Simulation summary

## Sr2Rh2Ir3B4 (Fmmm)
linear response in r2SCAN results
electron-phonon coupling parameter λel-ph: 0.34

## CaAlSiH (P4/nmm)
linear response in PBEsol results
electron-phonon coupling parameter λel-ph: 0.17

## Sr2Hg (P4/mmm)
linear response in PBEsol results
electron-phonon coupling parameter λel-ph: 0.22

## Ti4Mo3Zn (P4mm)
linear response in PBEsol results
electron-phonon coupling parameter λel-ph: 0.83

## ZrTaC2 (R-3m)
linear response in r2SCAN results
electron-phonon coupling parameter λel-ph: 0.59

## Mg2Ir3Ge (P-3m1)
linear response in PBEsol results
electron-phonon coupling parameter λel-ph: 0.11

## YZr2 (P6/mmm)
linear response in PBEsol results
electron-phonon coupling parameter λel-ph: 0.65

## LiYPd2As2 (P6_3/mmc)
linear response in PBEsol results
electron-phonon coupling parameter λel-ph: 0.62

## TiReTc2 (Fm-3m)
linear response in PBEsol results
electron-phonon coupling parameter λel-ph: 0.84

## Zr3NbN4 (Pm-3m)
linear response in PBEsol results
electron-phonon coupling parameter λel-ph: 1.21

## Sc3TcAl3Ge2 (P-62m)
linear response in PBEsol results
electron-phonon coupling parameter λel-ph: 0.34

## KNa3Ra2 (P6_3/mmc)
linear response in PBEsol results
electron-phonon coupling parameter λel-ph: 0.23

## LaOs2Al2B (P4/mmm)
linear response in PBEsol results
electron-phonon coupling parameter λel-ph: 0.21

## L12 Cu3Au
linear response in PBEsol results
electron-phonon coupling parameter λel-ph: 0.14
measured: electron–phonon coupling constant = 0.13 (ordered, 4.2 K, ordered (annealed) alloy, point-contact lambda derived from spectra, point-contact spectroscopy)

## Nb12Ge3Sb (Fm-3)
linear response in r2SCAN results
electron-phonon coupling parameter λel-ph: 1.58

## ThBiSb (I4/mmm)
linear response in PBEsol results
electron-phonon coupling parameter λel-ph: 0.25

## SrRh2BP (P4/nmm)
linear response in r2SCAN results
electron-phonon coupling parameter λel-ph: 0.53

## Zr2NbIn (P4/mmm)
linear response in PBEsol results
electron-phonon coupling parameter λel-ph: 0.76

## LuIn2 (P6/mmm)
linear response in PBEsol results
electron-phonon coupling parameter λel-ph: 0.45

## LiAl7 (Fm-3m)
linear response in PBEsol results
electron-phonon coupling parameter λel-ph: 0.42

## β-molybdenum diboride
linear response in r2SCAN results
electron-phonon coupling parameter λel-ph: 0.40

## YIr2BeSi (I4mm)
linear response in PBEsol results
electron-phonon coupling parameter λel-ph: 0.34

## ScTiMo2C4 (P-3m1)
linear response in r2SCAN results
electron-phonon coupling parameter λel-ph: 1.36

## CsCl-type ScCu
linear response in PBEsol results
electron-phonon coupling parameter λel-ph: 0.46